Calculated properties

When a single Pt atom on free-standing graphene with an N-doped divacancy (4 rim C atoms replaced by N) (where the atom settles on the sheet) is calculated with r²SCAN+rVV10, the Pt Bader charge is 0.86 e, the Hirshfeld magnetic moment of Pt is 0.00 μ_B, the M_tot is 0 μ_B and the shortest Pt–N interatomic distance is 1.95 Å.
When P21/c Hf0.5Zr0.5O2 with 6.25% of the cations replaced by Ti (epitaxially strained to the (111) plane of the polar phase at +2% biaxial strain, in its own lowest-energy orientation, single Hf15Zr15Ti2O64 SQS) is calculated with DFT (PBEsol) (remark: not checked against measurements), the pseudocubic short-axis length is 4.926 Å, the intermediate pseudocubic lattice parameter is 5.095 Å and the long-axis lattice parameter of the pseudocubic cell is 5.299 Å.
We ran transition-state theory on r²SCAN+rVV10 on bis(tert-butylimido)bis(dimethylamido)molybdenum adsorbed on a full inhibitor layer of acetylacetone (enol) (bound by Hacac → C5H7O2* + ½ H2; 3.4 per nm²) on bare TiN(100) slab (1.78 nm² supercell) (remark: not checked against measurements; its electronic state is in doubt; with estimated vibrations) and found that its Arrhenius activation energy E_a,des for desorption of the intact molecule, T = 250 °C is 0.70 eV, its log10 of the pre-exponential for desorption of the adsorbed molecule without reaction, in s⁻¹, at 250 °C is 19.7, its base-10 logarithm of the rate constant for desorption of the intact molecule in s⁻¹ at 150 °C is 11.4 and its base-10 logarithm of the rate constant for desorption of the intact molecule in s⁻¹ at 250 °C is 13.0.
When the reaction Ru(chd)(CO)3* → Ru(CO)3* + chd* on Ru(0001) (chd: 1,3-cyclohexadiene) is calculated with optB88-vdW//rev-vdW-DF2 (remark: the same calculation in rev-vdW-DF2 missed its lab check; only an estimate, as no saddle converged), the energy barrier for the surface reaction from the adsorbed initial state is 1.49 eV and the transition-state energy referenced to the vapor-phase reactant is -1.96 eV.
When the reaction Si-CH3 + HCl → Si-Cl + CH4 of one molecule with one Si-CH3 bond in hydrogenated amorphous silicon carbide (SiC:H) with 42% H (modelled as Si40C44H60) (at the bond with the lowest transition state found) is calculated with r²SCAN on r²SCAN+rVV10 geometries (remark: barely checked against measurements; the glass is a bond-switching model; probably about 0.2 eV too low, to judge by coupled cluster on molecules), the reaction barrier measured from the molecule's most stable state beside the bond is 0.98 eV.
We ran transition-state theory on r²SCAN+rVV10 on bis(cyclopentadienyl)dimethylhafnium adsorbed on a full inhibitor layer of acetic acid (bound by AcOH + NH2* → C2H3O2* + NH3; 4.3 per nm²) on a-Si3N4 with 4.3 NH2/nm² and 4.3 NH/nm² (1.16 nm² periodic slab, gas held at 10 Pa) (remark: not checked against measurements; one patch of a glass that a learned potential made; the slab has a lower form; with estimated vibrations) and found that its lg θ_eq for molecular adsorption at 250 °C, with no reactions considered is -6.5.
We ran RPBE//r²SCAN+rVV10 on the reaction HF(g) → HF(surface, split or whole) on HF-dosed hydroxylated m-HfO2(001), 7.6 bridging OH/nm² before dosing and 1.9 HF/nm² adsorbed (1.05 nm² surface cell) (remark: not checked against measurements) and found that its mean reaction energy between zero coverage and this coverage is -0.98 eV and its interval-averaged reaction energy (coverage from 0.9/nm² to the current coverage) is -1.06 eV.
When an adlayer of CO on Al-terminated γ-TiAl(110) (surface cell area 1.37 nm²) is calculated with RPBE//rev-vdW-DF2 (remark: not checked against measurements), the integral adsorption energy per adsorbate at 0.7 nm⁻² (negative if bound) is -0.89 eV, the integral adsorption energy per adsorbate at 2.9 nm⁻² (negative if bound) is -0.85 eV, the integral adsorption energy per adsorbate at 4.4 nm⁻² (negative if bound) is -0.83 eV, the integral adsorption energy per adsorbate at 5.8 nm⁻² (negative if bound) is -0.78 eV, the integral adsorption energy per adsorbate at 7.3 nm⁻² (negative if bound) is -0.73 eV and the integral adsorption energy per adsorbate at 8.8 nm⁻² (negative if bound) is -0.66 eV.
We ran binary-encounter-Bethe (BEB) theory on Hartree-Fock orbitals with an ωB97M-V threshold on gaseous Se(iPr)Cl (name: chloro(isopropyl)selenium) (remark: not checked against measurements) and found that its Maxwellian-averaged ionization rate coefficient at an electron temperature of 2 eV is 5.2e-16 m³/s, its Maxwellian-averaged ionization rate coefficient at an electron temperature of 3 eV is 3.6e-15 m³/s, its Maxwellian-averaged ionization rate coefficient at an electron temperature of 5 eV is 2.2e-14 m³/s and its Maxwellian-averaged ionization rate coefficient at an electron temperature of 10 eV is 1.1e-13 m³/s.
We ran r²SCAN+rVV10 on the reaction Si-O + NH3 → Si-NH2 + H-O of one molecule with one Si-O bond in organosilicate glass (SiCOH) with two methyl groups to three Si (modelled as Si27C18O45H54) (at one 1.63 Å bond picked for a low transition state, with the attacked Si bonded to 4 O, and the leaving O to 2 Si at an angle of 126° to the bond) (remark: the glass is a bond-switching model) and found that its zero-point shift in the energy of the molecular precursor state at the bond (free gas and empty glass as reference) is 0.05 eV, its change in zero-point energy from the isolated gas molecule and empty glass to the transition state is 0.05 eV and its zero-point contribution to the energy of reaction (referenced to the isolated molecule and pristine glass) is 0.07 eV.
We ran ωB97M(2)//PBE0-D3(BJ) on the gas-phase reaction GaH2Cl → GaHCl + H (remark: not checked against measurements) and found that its BDE at 298 K is 330.1 kJ mol⁻¹.
When the gas-phase EI fragmentation SnFCl + e⁻ → [SnCl]⁺ + F + 2e⁻ is calculated with PBE0-D3(BJ)//ωB97X-D3(BJ) (remark: not checked against measurements), the reaction threshold energy from thermochemistry at 0 K is 12.15 eV.
When *RuCl2(CO)3 → *RuCl2(CO)2 + *CO on the Al-terminated (100) facet of RuAl is calculated with harmonic transition-state theory on optB88-vdW//rev-vdW-DF2 (remark: the same calculation in rev-vdW-DF2 missed its lab check on barriers; it probably has a faster way to split), the log10 of the forward rate constant in s⁻¹ at 200 °C is 3.0, the log10 of the forward rate constant in s⁻¹ at 300 °C is 4.5, the log10 of the forward rate constant in s⁻¹ at 400 °C is 5.5, the log10(k_rev/s⁻¹) at 300 °C, per site at unit coverages is 3.8 and the log10 of the reactive sticking coefficient at 300 °C is 0.0.
When a single H adatom on bare Si(100), with buckled dimers (p(2×2)) is calculated with DFT (PBEsol) (remark: not checked against measurements), the adsorption energy relative to the free atom (negative = bound) is -3.248 eV.
When cubic zinc-blende GaN with 16.7% of the cations substituted by Ca and 16.7% by Si (stress-free, Ga32Ca8Si8N48 SQS supercell, one configuration) is calculated with r2SCAN meta-GGA (remark: not checked against measurements), the energy relative to the wurtzite phase is 34.4 meV per formula unit.
When an O atom (bonded to 1 In, 1 Ga and 1 Zn; 1.74 Å from the defect) at interstitial H (charge +1; as a hydroxyl; nearest metals Ga at 2.3 Å, Ga at 2.7 Å, Zn at 2.7 Å, In at 2.8 Å and Zn at 3.0 Å) in a-InGaZnO4 (cooling rate 270 K/ps) is calculated with r2SCAN meta-GGA (remark: such values missed their lab check; a learned potential made the glass), the ¹⁷O quadrupolar coupling constant C_Q is -4.02 MHz and the quadrupolar asymmetry is 0.83.